First-principles data

We ran DFT (LDA) on a two-dimensional structure of V2Hf2S3Se5 and found that its E_vac − EF is 5.71 eV.
When a two-dimensional structure of WS2 is calculated with DFT (r2SCAN), the E_vac − EF is 5.01 eV.
We ran DFT (LDA) on a sheet of Ta4MoS10 (+3.2% biaxial strain in its plane) and found that its E_vac − EF is 6.26 eV.
When a sheet of TaTe2 (+1.5% biaxial strain in its plane) is calculated with DFT (r2SCAN), the E_vac − EF is 5.08 eV.